compound	space group	system	theory	surface energy [J/m²]
Ge6Se5Te (010) surface	Cm	5.9 Å thick film	DFT-r2SCAN	0.3